Calculated properties

At the GGA-PBEsol level, H atom adsorption on the (111) surface of Co (Fm$\bar{3}$m) (H in a mid-terrace fcc site on unreconstructed vicinal (332), coordinated to 3 terrace Co, close-packed B-type steps (triangular microfacet), terrace width 11.3 Å, one H per 7.3 Å of step) shows a magnetic moment of H of 0.0 μB.
According to r²SCAN, an O atom (bonded to 3 Ga; 2.85 Å from the defect) at interstitial H (charge +1; as a hydroxyl; nearest metals Ga at 2.3 Å, Ga at 2.3 Å, Ga at 2.5 Å, Ga at 2.5 Å and Ga at 3.1 Å) in Ga$_{2}$O$_{3}$ in the amorphous state (remark: not checked against measurements; a learned potential made the glass; without the cell's charged background, about 0.2 eV higher per unit of positive charge; with the core hole its sign may differ) has an initial-state O 1s binding-energy shift (relative to its element's mean in the defect-free film) of -0.51 eV and an initial-state O 1s binding-energy shift (relative to the same atom without the defect) of 0.44 eV.